Calculated properties

rhombohedral Ti₃Hf₂CN₄ (R3m, no. 160), B_N (site 3 of 4), doped with 25% boron / DFT (PBE) / a-axis length 3.128 Å / c-axis lattice parameter 39.05 Å / mean dopant–neighbour distance over the 6 closest atoms 2.363 Å / relative variation of the volume per atom 3.877 %